Computed values

Q: What does HSE06 hybrid DFT give for tetragonal intermetallic Hf2FeIn in P4/mmm?
A: The density of electronic states g(E) within roughly 0.2 eV on either side of the Fermi level is 0.490 states/eV per atom.

Q: What does r²SCAN+rVV10 give for the neutral oxygen vacancy (VO) (site 2 of 3) in a sheet of arsenic(III) oxide (As2O3) (supercell size: 20 atoms)?
A: The ionization potential (IP) is 5.4 eV.